We ran DFT (LDA) on BiO3Sr (space group R-3) (remark: doubtful: it includes the strain energy of another functional's geometry) and found that its ΔE_f is -2.1 eV per atom. When Nb2Ru6VZn3 (space group Immm) is calculated with r2SCAN+SOC, the cell volume per atom is 14 A^3/atom.